| Crystal | Symmetry | System | Theory | DOS near E_F (about ±0.4 eV) [states/eV per atom] |
|---|---|---|---|---|
| NbSiC₂ | P6₃mc, hexagonal | neutral vacant Si site (VSi), 32-atom cell | r2SCAN meta-GGA | 0.356 |
| Sn₂SSeTe₂ | P3m1, trigonal | Bi-for-Te substitution (BiTe) (site 2 of 2), 25% Bi | DFT-LDA | 0.421 |